Computed values

When PbCd$_2$S$_3$ [I-4m2, No. 119] is calculated with PBEsol (remark: without LO-TO splitting), the highest optical phonon frequency at Γ is 271 1/cm.
We ran PET-MAD-S 1.6 (machine-learned potential) on HfSiC2 [P3m1] and found that its elastic stiffness coefficient c$_{44}$ is 78.68 GPa, its Voigt-Reuss-Hill Poisson ratio ν$_{VRH}$ is 0.283, its polycrystalline P-wave velocity is 6.214 km/s, its polycrystalline transverse sound velocity is 3.421 km/s and its Debye temperature derived from elastic moduli is 481.6 K.